crystal; symmetry; case; theory; remark; result
In2GaP3; P2_1; neutral V(P) defect (next to 1 Ga and 3 In), vs. pure elements, 24 atoms/cell; rMS-RPBEl; doubtful: it includes the strain energy of another functional's geometry; energy of formation 2.44 eV
TiHf4NbC6; P3m1; neutral Nb-on-Ti antisite, 48-atom cell, from the pure elements; r2SCAN meta-GGA; -; energy of formation 0.20 eV
Mg2PbS3(11-20) surface; P-3m1; 7.6 Å slab; DFT (PBEsol); -; VBM depth below vacuum 4.83 eV
SrMgGaGe2; I-4m2; -; DFT (PBEsol); -; "DOS within ~0.2 eV of EF 0.320 states/eV per atom; Voigt–Reuss–Hill shear modulus 21.73 GPa; Hill-averaged Young's modulus 57.23 GPa; stiffness matrix element C11 87.18 GPa; stiffness matrix element C12 30.16 GPa; stiffness matrix element C13 37.88 GPa"